Calculated properties

Compound; Case; Method; Result
the gas-phase silylation CuI + Si2H6 → Cu(SiH3) + SiH3I; -; ωB97X-D3(BJ); "Cu–I interatomic distance for the bond that reacts in the first reactant 2.37 angstrom; Mayer bond order of the reacting Cu-I bond in the first reactant 1.04; q(Cu) (Hirshfeld, reactant 1) 0.36 e; d(Si–Si) of the reacting bond in the second reactant 2.33 angstrom; bond order (Mayer) of the second reactant's Si-Si bond involved in the reaction 0.95; Hirshfeld partial charge on Si at the reaction site of the second reactant 0.2 e"
vapor-phase conversion of CuCl and AlI₃ into CuI and AlClI₂ by exchange of ligands; -; ωB97X-D3(BJ); "length of the new copper–iodine bond in the first reaction product 2.37 angstrom; Mayer bond order (MBO) of the newly formed Cu–I bond in the first product 1.04; Hirshfeld atomic charge of copper in product 1 0.36 e"
TS of the silylation CuI(g) + SiH₄(g) → Cu(SiH₃)(g) + HI(g); S = 0 pathway; ωB97X-D3(BJ); "d(Cu–I) of the breaking bond 2.46 angstrom; Mayer bond order of the breaking Cu–I bond 0.82; d(H–Si) of the breaking bond 2.51 angstrom; Mayer bond order of the breaking H–Si bond 0.13; Cu···Si separation in the nascent bond 2.29 angstrom; MBO(Cu···Si) for the bond being formed 0.82"
gaseous [CuI]2; -; PBE0-D3(BJ); "Cu-I bond distance, center to ligand 2.507 angstrom; IAO partial charge of the central Cu atom 0.49 e; central-atom Cu charge from Bader charge analysis 0.39 e; distance between the two central atoms 2.388 angstrom"